Simulation summary

When monoclinic Sc4GaPS2 [P2/m] is calculated with PET-OMat-S (machine-learned potential), the Hill shear modulus is 46.09 GPa, the modulus of elasticity (Hill average) is 117.5 GPa, the Voigt-Reuss-Hill Poisson ratio ν_VRH is 0.274, the longitudinal acoustic velocity (polycrystalline average) is 6.250 km s⁻¹, the speed of sound (shear waves, polycrystal) is 3.486 km s⁻¹ and the θ_D from the mean sound velocity is 434.1 K. When orthorhombic ordered TiSe0.5S0.5 [Imma] is calculated with HSE06 (remark: doubtful: it relaxed to a cell whose proportions differ from the given one's by over 8%), the mean atomic volume is 19.0 Å³/atom. When chalcopyrite CuGaSe2 ((100) biaxial strain, ε = -0.5%) is calculated with HISS, the lowest zone-centre optic mode frequency (negative when imaginary) is 67.40 cm-1. We ran rigid-ion Morse (force field) on ZnZrO3 [R3c] and found that its Hill shear modulus is 98.86 GPa, its modulus of elasticity (Hill average) is 250.7 GPa, its elastic stiffness coefficient c11 is 308.8 GPa, its elastic stiffness coefficient c12 is 114.3 GPa, its elastic stiffness coefficient c13 is 123.2 GPa and its elastic stiffness coefficient c33 is 283.6 GPa. We ran PET-OMAD-S (machine-learned potential) on WAlO4 [C2/m] (remark: without LO-TO splitting) and found that its highest-frequency Γ mode without LO–TO splitting is 861 cm-1. We ran r2SCAN on hexagonal PdAgC2 [P6_3/mmc] and found that its E_form is 1.69 eV atom⁻¹. We ran HSE06 on rhombohedral ordered ScTe0.5S0.5 [R-3m] and found that its lowest zone-centre optic mode frequency (negative when imaginary) is 130.1 cm-1. We ran r2SCAN on trigonal RbLi2ScSb2 [P-3m1] and found that its isotropic average of the lattice thermal conductivity tensor at room temperature is 0.952 W/mK, its 300 K lattice thermal conductivity (LTC) transverse to the c axis is 1.156 W/mK, its c-axis component of the lattice thermal conductivity tensor at room temperature is 0.545 W/mK and its mean phonon thermal conductivity κ_ph at room temperature, excluding phonon-isotope scattering is 0.969 W/mK. We ran r2SCAN on orthorhombic Al4AsBi3 [Pmm2] and found that its E_form is -0.12 eV atom⁻¹. We ran rVV10 on monoclinic ZrSn2S2Se4 [C2/m] (remark: without LO-TO splitting) and found that its highest-frequency Γ mode without LO–TO splitting is 280 cm-1. We ran PBEsol on TaNb3As4 [C2] and found that its E_form is -0.72 eV atom⁻¹. When Ti6Se5O [P-62m] is calculated with LAK, the N(E) within ~0.4 eV of E_F is 0.257 states/eV per atom.